Computed values

r2SCAN meta-GGA run on GaAuV2 (P4/nmm, no. 129) finished: per-atom electron population of the occupied V(3d) states = 3.9, barycentre of the filled part of the V 3d band referenced to the Fermi energy = -1.40 eV, per-atom electron population of the occupied Au(5d) states = 9.6, barycentre of the filled part of the Au 5d band referenced to the Fermi energy = -5.10 eV, per-atom electron population of the occupied Ga(4s) states = 1.2, barycentre of the filled part of the Ga 4s band referenced to the Fermi energy = -7.04 eV